DFT results

Compound	Symmetry	Method	Net moment [μB/atom]
RbCoSeCl6	P1	r²SCAN+U+rVV10	0.0